Computed values

formula & symmetry & method & static permittivity \\
\hline
monoclinic NaSbS2 & C2/c & r2SCAN+rVV10 & 23.4 \\
Au3ScBr6 & P312 & r²SCAN & 6.5 \\
PbGeBr2Cl2 & Pm & r2SCAN+rVV10 & 15.1 \\
KInS2 & R-3m & r²SCAN & 12.1 \\